beta-selenium monobromide / r²SCAN+rVV10 / energy above hull 10 meV/atom / cohesive energy 2.18 eV/atom / density 4.18 g/cm³
Hg3BeS4 (I-42m) / r²SCAN / electron density of states mass 0.11 m_e / effective density of conduction states at 300 K 9.6e+17 per cm³ / distance to the next conduction band 2.07 eV / hole mass 0.72 m_e / hole density of states mass 1.3 m_e / effective density of valence states at 300 K 3.6e+19 per cm³
CsCl3 (Pnma, no. 62) / r²SCAN+rVV10 / hole mass (along c) 2.1 m_e / hole mass (along a) 2.2 m_e / hole mass (along b) 25 m_e
Hf2PtAl3 (R-3m, no. 166) / r²SCAN / states at the Fermi level per eV per atom of its element (Hf 5d) 0.69 / states at the Fermi level per eV per atom of its element (Pt 5d) 0.17 / states at the Fermi level per eV per atom of its element (Al 3p) 0.12
BaAg4In4 (P42/nmc) / r²SCAN / states at the Fermi level 0.41 per eV per atom
Sc8C3NS3 (R-3m, no. 166) / r²SCAN / unscreened plasma energy of free electrons 2.58 eV / least unscreened plasma energy over polarisations 2.26 eV / lowest plasmon 13.16 eV / sunlight absorbed by an opaque piece 66 % / daylight through a 10 nm film 44 % / width of hyperbolic range 0.00 eV
Cu2PtSi (Immm, no. 71) / r²SCAN / interband ε2 (3 eV) 11 / interband ε2 (5 eV) 8.0
Fe(SO4)2 (C2/m, no. 12) / r²SCAN+U+rVV10 / field gradient Vzz (Fe) -5.30 ×10²¹ V/m² / field gradient's asymmetry (Fe) 0.88 / field gradient Vzz (S) -5.06 ×10²¹ V/m² / field gradient's asymmetry (S) 0.43 / quadrupole coupling size (S) 8.49 MHz / highest NQR line (S) 4.38 MHz
NaMgIn(SO4)3 (R3c, no. 161) / r²SCAN / energy above hull 0.0 meV/atom / cohesive energy 4.53 eV/atom / density 3.08 g/cm³
La3Mg3Ru2 (C2/m, no. 12) / r²SCAN / absorption of a small sphere in water (400 to 700 nm) 18 μm²/μm³ / absorption of a small sphere in water (700 to 1350 nm) 6.1 μm²/μm³
C15H22O (P2_1, no. 4) / r²SCAN+rVV10 / volume 8.0 Å³ per atom
Zr3NiPt2ZnIn2 (Amm2, no. 38) / r²SCAN / permittivity at 633 nm (ε1) 5.3 / permittivity at 633 nm (ε2) 27